Calculated properties

At the DFT-HSE06 level, interstitial vanadium (V, which isn't a vacancy) in zinc-blende SiGe (F-43m) (an ordered alloy, net spin 3 μB at charge +2 and 4 μB at charge +1) shows a mass-weighted structural difference ΔQ = (Σ mi ΔR_i²)^½ between charge states +2 and +1 of 0.51 amu^½ Å and a ΔR_max between charge states +2 and +1 of 0.02 angstrom. According to DD-r2SCAN, La on Hf's site next to interstitial H in monoclinic HfO2 (P21/c) (net spin 0 μB at charge 0 and 1 μB at charge -1) (remark: one charge is never the lowest (negative U)) has a mass-weighted structural difference ΔQ = (Σ mi ΔR_i²)^½ between charge states 0 and -1 of 2.43 amu^½ Å and a ΔR_max between charge states 0 and -1 of 0.18 angstrom.